{"formula": "RuSi", "sg": "#221", "xc": "r2SCAN + defect scattering theory", "remark": "not checked against measurements; may not be converged with the cell's size", "residual resistivity per at.% of excess Ru (dilute limit, with Si vacancy as the compensating defect) [μΩ cm]": 18.6, "residual resistivity per at.% of excess Si (dilute limit, with Ru vacancy as the compensating defect) [μΩ cm]": 7.98}